Computed values

1. CaYAg4 [Cmmm]: DFT-r2SCAN mean atoms-in-molecules (AIM) charge on Ca 1.35 e, mean atoms-in-molecules (AIM) charge on Y 1.64 e, mean atoms-in-molecules (AIM) charge on Ag -0.75 e
2. Mg5Ga6 [P6_3/mcm]: DFT-r2SCAN mean atoms-in-molecules (AIM) charge on Mg 1.49 e, mean atoms-in-molecules (AIM) charge on Ga -1.24 e
3. Zr2V2FeCo [Amm2]: DFT-r2SCAN mean atoms-in-molecules (AIM) charge on Zr 1.19 e, mean atoms-in-molecules (AIM) charge on V -0.09 e, mean atoms-in-molecules (AIM) charge on Fe -1.14 e, mean atoms-in-molecules (AIM) charge on Co -1.06 e
4. ordered KMg0.5Hg0.5F3 [Fm-3m]: DFT-r2SCAN mean atoms-in-molecules (AIM) charge on K 0.91 e, mean atoms-in-molecules (AIM) charge on Mg 1.79 e, mean atoms-in-molecules (AIM) charge on Hg 1.33 e, mean atoms-in-molecules (AIM) charge on F -0.82 e
5. Fe2NiPd6 [Fmmm]: DFT-r2SCAN mean atoms-in-molecules (AIM) charge on Fe 0.81 e, mean atoms-in-molecules (AIM) charge on Ni 0.16 e, mean atoms-in-molecules (AIM) charge on Pd -0.30 e
6. TlCeMo2O8 [P-3m1]: r2SCAN+U mean atoms-in-molecules (AIM) charge on Tl 0.86 e, mean atoms-in-molecules (AIM) charge on Ce 2.28 e, mean atoms-in-molecules (AIM) charge on Mo 2.76 e, mean atoms-in-molecules (AIM) charge on O -1.08 e
7. RbScSe4 [P4/nbm]: r2SCAN+rVV10 mean atoms-in-molecules (AIM) charge on Rb 0.80 e, mean atoms-in-molecules (AIM) charge on Sc 1.77 e, mean atoms-in-molecules (AIM) charge on Se -0.64 e
8. C14 HfOs2: DFT-r2SCAN mean atoms-in-molecules (AIM) charge on Hf 1.73 e, mean atoms-in-molecules (AIM) charge on Os -0.86 e